First-principles data

compound	space group	functional	calculated band gap E$_{g}$ [eV]
ZrCaO$_{3}$	R3c, no. 161	HSE06	6.09
Au$_{2}$PbCl$_{4}$	P$\bar{1}$, no. 2	HSE06	2.69